GeSi2C3 in P3m1 by HSE06 -> calculated band-gap energy 2.43 eV